First-principles data

Cd5SSe2Te3Zn (Cm) / HISS+SOC (remark: doubtful: it includes the strain energy of another functional's geometry) / ΔH_mix relative to Cd5ZnS4Se2 (Cm) and Cd5ZnTe4Se2 (Cm) 11.38 meV/atom